First-principles data

r2SCAN+D3(BJ)-ATM run on Cu2SiO3 (Cmc21), Si-site Ga, 1 in 6 finished: total spin magnetic moment of the cell = 1 μ_B, largest on-site spin moment = 0.115 μ_B
DFT-r2SCAN run on Al2Mn2YC (P4/mmm), C-site N, 1 in 4 finished: cell length a = 3.886 Å, lattice parameter c = 5.690 Å, mean dopant–neighbour distance over the 4 closest atoms = 1.929 Å, relative change in volume per atom = 0.075 %
DFT-PBEsol run on Sn4Ni (P4/nbm) finished: E_f = -0.15 eV per atom
DFT-r2SCAN run on MnAu5Ni6 (Pmm2) finished: electronic density of states near the Fermi level (within about 0.4 eV) = 0.940 states/eV per atom, electron spin polarization in an energy window around E_F = -56.53 %, largest on-site spin moment = 3.741 μ_B
PET-OMat-S (machine-learned potential) run on GaRh2V (P4/mmm), (110)-oriented surface, 7.9 Å film finished: surface formation energy = 1.89 J/m^2
DFT-HSE06 run on In2PAs (Pca21), (110)-oriented surface, 10.3 Å film finished: calculated lowest direct bandgap = 0.662 eV
DFT-HSE06 run on BiSc5Se4 (Immm), (010)-oriented surface, 8.3 Å film finished: electron work function = 2.97 eV
PET-OMat-S (machine-learned potential) run on CuPd2Mg (P4/mmm), Pd-site Pt, 1 in 16 finished: substitutional energy = -0.13 eV
HSEsol run on Al2Co3Ti2 (R3m) finished: electronic density of states near the Fermi level (within about 0.2 eV) = 0.473 states/eV per atom, electron spin polarization in an energy window around E_F = 27.76 %, largest on-site spin moment = 2.031 μ_B
CHGNet 0.3.0 (machine-learned potential) run on Rh6IrFe2 (C2/m), (001)-oriented surface, 12.9 Å film finished: surface formation energy = 1.39 J/m^2
v2-sregTM run on GaIn2As2Sb (P-3m1), (10-10)-oriented surface, 3.4 Å film finished: electronic density of states near the Fermi level (within about 0.2 eV) = 0.615 states/eV per atom
DFT-PBEsol run on Cu7BiO12 (Im-3), neutral Bi-on-Cu antisite (6-fold site), 40-atom cell, from the pure elements finished: formation enthalpy = -0.84 eV
DFT (LDA) run on SiSn (I213), (110)-oriented surface, 10.1 Å film, hydrogen-capped (remark: doubtful: it includes the strain energy of another functional's geometry) finished: E_surf with the bulk solid and H2 molecules as reference states = 0.276 J/m^2
MACE-MPA-0 (machine-learned potential) run on AgMgBa (I4/mmm), neutral Ba vacancy, 30-atom cell, from the pure elements finished: formation enthalpy = 1.53 eV
DFT-PBEsol run on In3Ag2Au5 (C2/c), (001)-oriented surface, 7.7 Å film finished: electronic density of states near the Fermi level (within about 0.2 eV) = 0.381 states/eV per atom
DFT-HSE06 run on ZnBeTe2 (I-42d), (110)-oriented surface, 6.2 Å film finished: surface formation energy = 0.36 J/m^2
DFT-HSE06 run on Sn2GeS2Se4, two-dimensional (2D) nanosheet finished: calculated band gap = 1.18 eV
DFT-PBEsol run on Hg3AsS4Br (P63mc), Hg-site Tl, 1 in 12 (remark: doubtful) finished: total spin magnetic moment of the cell = 0.333 μ_B, largest on-site spin moment = 0.069 μ_B
DFT-r2SCAN run on Sr2AlNbO6 (Fm-3m), Bi substituting for Nb, 1 in 4 finished: substitutional energy = 8.27 eV
HSEsol run on AlMg2Ca3 (P2/m), neutral Mg-on-Al antisite defect, 48-atom cell finished: electronic density of states near the Fermi level (within about 0.4 eV) = 0.576 states/eV per atom
PET-OMat-S (machine-learned potential) run on TaSnTiSe6 (P3m1), Sn-site In, 1 in 4 (remark: doubtful: it includes the strain energy of another functional's geometry) finished: substitutional energy = 0.13 eV
DFT-r2SCAN run on tetragonal spinel copper chromite, Cu-site Ga, 1 in 4 finished: cell length a = 5.845 Å, lattice parameter c = 8.408 Å, mean dopant–neighbour distance over the 4 closest atoms = 1.879 Å, relative change in volume per atom = 0.608 %
DFT-PBEsol run on WNb (P4/nmm), (110)-oriented surface, 11.2 Å film finished: electron work function = 3.99 eV
DFT-HSE06 run on FeCr3Mn2O8 (R-3m) finished: calculated widest DOS gap near the Fermi level E_F = 2.502 eV, calculated E_gap (HOMO-LUMO) = 2.502 eV, largest on-site spin moment = 4.177 μ_B